## SnWO₅ [Pmc2₁]
PBE+U results
electron band mass: 0.53 mₑ

## Mo₂SSe₃ [P3m1]
GFN1-xTB (tight binding) results
remark: doubtful: it relaxed to a cell whose proportions differ from the given one's by over 8%
electron band mass: 0.89 mₑ